DFT results

HSE06 with spin-orbit coupling predicts that the potassium indium antimonide K3InSb2 in No. 72 has a computed bandgap energy of 1.25 eV.

r2SCAN predicts that a (010) slab of hafnium zirconium nitride Hf5ZrN5 in No. 12 has a workfunction of 2.73 eV.